Task: estimate the r²SCAN result for a 2D slab of vanadium(III) oxide bromide (VOBr).
Answer: electron affinity 5.3 eV

Task: estimate the rigid-ion Morse (force field) result for MnO<sub>2</sub>Zn (P3m1).
Answer: volume 13 Å³ per atom

Task: estimate the r²SCAN result for CaIn2 (P63/mmc) (+2.4% biaxial strain in the (0001) plane).
Answer: density of states within about 0.2 eV of the Fermi level 0.152 states/eV per atom, energy relative to the unstrained cell 10.90 meV/atom and mean in-plane stress, positive in tension 2.561 GPa

Q: What does CHGNet 0.3.0+D3(BJ) (machine-learned potential) give for ordered In<sub>0.5</sub>Al<sub>0.5</sub>N (P3m1)?
A: The volume is 13 Å³ per atom.

Q: What does PBEsol give for C<sub>5</sub>Si (P3m1)?
A: The mean electron effective mass is 0.42 electron masses.

Q: What does PBEsol give for Br<sub>2</sub>HMgNa (P2/m)?
A: The hole mass (harmonic mean over directions) is 1.132 m_e.

Task: estimate the r²SCAN result for MoV<sub>3</sub>W<sub>4</sub>Zr<sub>2</sub> (Cmm2).
Answer: lattice constant a 3.149 Å, lattice constant b 4.600 Å, lattice constant c 22.19 Å, density 12.05 g/cm³, mean distance to the nearest neighbour 2.620 Å and shortest distance from V to its first shell of neighbours 2.547 Å

Q: What does HSE06@PBE give for ordered GeS<sub>0.5</sub>Se<sub>0.25</sub>Te<sub>0.25</sub> (Cm) (uniaxial [001] strain of +3%)?
A: The computed smallest direct gap is 0.523 eV.

Q: What does HSE06@PBE give for wurtzite FH<sub>4</sub>N (biaxially strained by -0.5% in the (0001) plane)?
A: The computed band gap is 8.2 eV.

Task: estimate the GLLB-SC result for Ag<sub>2</sub>KPS<sub>4</sub> (I-42m) (+3% biaxial (100) strain at constant perpendicular cell length).
Answer: mean electron effective mass 0.26 electron masses

Q: What does PBEsol give for C<sub>2</sub>SiTa (P3m1) (+1.5% [11-20]/[1-100] shear strain)?
A: The mean distance to the nearest neighbour is 1.952 Å, the shortest distance from Ta to its first shell of neighbours is 2.045 Å and the longest distance from Ta to its first shell of neighbours is 2.161 Å.

Task: estimate the PBE result for ordered LiTa<sub>0.5</sub>Nb<sub>0.5</sub>O<sub>3</sub> (R-3) (uniaxial [1-100] strain of +1.5%).
Answer: mean transverse strain -0.320 %

Q: What does r²SCAN give for ordered Sc<sub>0.5</sub>Ga<sub>0.5</sub>N (P2/m) (in the ScInN<sub>2</sub> lattice)?
A: The mean electron effective mass is 0.56 electron masses.

Task: estimate the PBEsol result for ordered Cd<sub>0.5</sub>Hg<sub>0.5</sub>S<sub>0.5</sub>Te<sub>0.5</sub> (P3m1).
Answer: bulk modulus 48 GPa

Q: What does PBEsol give for ordered W<sub>0.5</sub>Mo<sub>0.5</sub> (Cmmm) (biaxially strained by -4.5% in the (001) plane)?
A: The lattice constant a is 2.997 Å, the lattice constant b is 4.245 Å, the lattice constant c is 4.628 Å, the density is 15.78 g/cm³, the mean distance to the nearest neighbour is 2.598 Å and the shortest distance from Mo to its first shell of neighbours is 2.598 Å.

Task: estimate the HSE06@PBE result for a 2D slab of MoSeTe (uniaxial strain of -1.5% parallel to the shortest primitive vector) (remark: doubtful).
Answer: ionization potential 4.9 eV